At the r2SCAN meta-GGA level, Ca2Ag3InGa4 (#115) shows a mean atoms-in-molecules (AIM) charge on Ca of 1.43 e, a mean atoms-in-molecules (AIM) charge on Ag of -0.72 e, a mean atoms-in-molecules (AIM) charge on In of -0.01 e and a mean atoms-in-molecules (AIM) charge on Ga of -0.17 e.
According to r2SCAN meta-GGA, FeNi12Al3 (#123) has a mean atoms-in-molecules (AIM) charge on Fe of 0.53 e, a mean atoms-in-molecules (AIM) charge on Ni of -0.56 e and a mean atoms-in-molecules (AIM) charge on Al of 2.04 e.
According to r²SCAN+rVV10, Ta4MoS10 (#8) has a mean atoms-in-molecules (AIM) charge on Ta of 1.88 e, a mean atoms-in-molecules (AIM) charge on Mo of 1.25 e and a mean atoms-in-molecules (AIM) charge on S of -0.88 e.
At the r2SCAN meta-GGA level, Ca7In3O2 (Cmmm) shows a mean atoms-in-molecules (AIM) charge on Ca of 1.32 e, a mean atoms-in-molecules (AIM) charge on In of -2.04 e and a mean atoms-in-molecules (AIM) charge on O of -1.58 e.
According to r2SCAN meta-GGA, ordered Cd0.5Zn0.5S (#160) has a mean atoms-in-molecules (AIM) charge on Cd of 0.92 e, a mean atoms-in-molecules (AIM) charge on Zn of 0.98 e and a mean atoms-in-molecules (AIM) charge on S of -0.95 e.
According to r²SCAN+rVV10, La6Ir2SeS3 (C2/m) has a mean atoms-in-molecules (AIM) charge on La of 1.59 e, a mean atoms-in-molecules (AIM) charge on Ir of -1.91 e, a mean atoms-in-molecules (AIM) charge on Se of -1.38 e and a mean atoms-in-molecules (AIM) charge on S of -1.44 e.
At the r2SCAN meta-GGA level, YTiNbO6 (#163) shows a mean atoms-in-molecules (AIM) charge on Y of 2.35 e, a mean atoms-in-molecules (AIM) charge on Ti of 2.35 e, a mean atoms-in-molecules (AIM) charge on Nb of 2.87 e and a mean atoms-in-molecules (AIM) charge on O of -1.26 e.
At the r2SCAN meta-GGA level, ordered Rb1.5K0.5MgSn (#6) shows a mean atoms-in-molecules (AIM) charge on Rb of 0.69 e, a mean atoms-in-molecules (AIM) charge on K of 0.74 e, a mean atoms-in-molecules (AIM) charge on Mg of 1.05 e and a mean atoms-in-molecules (AIM) charge on Sn of -2.46 e.
According to r2SCAN meta-GGA, Ti6Ni5Pt (P-1) has a mean atoms-in-molecules (AIM) charge on Ti of 1.32 e, a mean atoms-in-molecules (AIM) charge on Ni of -1.20 e and a mean atoms-in-molecules (AIM) charge on Pt of -1.90 e.
According to r2SCAN meta-GGA, Gd4N2SeS2 (#12) has a mean atoms-in-molecules (AIM) charge on Gd of 1.89 e, a mean atoms-in-molecules (AIM) charge on N of -1.74 e, a mean atoms-in-molecules (AIM) charge on Se of -1.31 e and a mean atoms-in-molecules (AIM) charge on S of -1.39 e.
At the r2SCAN meta-GGA level, MnCoB2 (#38) shows a mean atoms-in-molecules (AIM) charge on Mn of 0.84 e, a mean atoms-in-molecules (AIM) charge on Co of 0.29 e and a mean atoms-in-molecules (AIM) charge on B of -0.56 e.
According to r²SCAN+rVV10, TaRuS4 (#38) has a mean atoms-in-molecules (AIM) charge on Ru of 0.59 e, a mean atoms-in-molecules (AIM) charge on Ta of 1.95 e and a mean atoms-in-molecules (AIM) charge on S of -0.64 e.